{"compound": "Sn3TiS4Se4", "space_group": "Cm", "system": "-1.5% uniaxial strain along [100]", "method": "GGA-PBEsol", "atomic volume [A^3/atom]": 23.8}
{"compound": "TaTiO4", "space_group": "P-421m", "method": "SCAN", "net magnetic moment μ [μ_B/atom]": 0.17}
{"compound": "Sc3Al2N5", "space_group": "C2/m", "method": "GGA-PBEsol", "atomic volume [A^3/atom]": 10.1}
{"compound": "Ge2SiN4", "space_group": "I-42d", "system": "+3% uniaxial strain along [100]", "method": "MACE-MPA-0+D3(BJ) (machine-learned potential)", "atomic volume [A^3/atom]": 11.0}
{"compound": "ordered Ta0.5Nb0.5C", "space_group": "P-6", "method": "r²SCAN", "density of electronic states g(E) within roughly 0.4 eV on either side of the Fermi level [states/eV per atom]": 0.530}
{"compound": "Fe2PtPd", "space_group": "I4/mmm", "method": "optB88-vdW", "remark": "doubtful: it includes the strain energy of another functional's geometry", "total-energy difference E − E(ordered Pmmm) [meV/atom]": 0.846}
{"compound": "ordered Ta0.75Nb0.25C", "space_group": "Pm-3m", "system": "+1.6% biaxial strain in the (001) plane", "method": "SevenNet-l3i5 (machine-learned potential)", "atomic volume [A^3/atom]": 11.6}
{"compound": "Ni2Pt5CoFe2", "space_group": "P4mm", "system": "+0.5% biaxial strain in the (100) plane", "method": "GGA-PBE", "atomic volume [A^3/atom]": 13.7}
{"compound": "Ta2Se5", "space_group": "I4/mmm", "method": "GGA-PBE", "atomic volume [A^3/atom]": 40.0}
{"compound": "VTaNb4C2N4", "space_group": "Cm", "system": "-1% uniaxial strain along [100]", "method": "r²SCAN", "density of electronic states g(E) within roughly 0.4 eV on either side of the Fermi level [states/eV per atom]": 0.462, "E_strain [meV/atom]": 1.657, "uniaxial stress (tension positive) [GPa]": -4.940}
{"compound": "HfGe2SiO8", "space_group": "Pmmm", "system": "+1% uniaxial strain along [001]", "method": "LDA", "hole effective mass (harmonic mean over directions) [mₑ]": 1.821}
{"compound": "CuLi2O2", "space_group": "C2/c", "system": "-1.5% uniaxial strain along [100], other dimensions held", "method": "LDA", "⟨dNN⟩ [Å]": 1.855, "distance from copper to the closest atom in its first coordination shell [Å]": 1.810, "maximum distance from Cu to its first-shell neighbors [Å]": 1.810}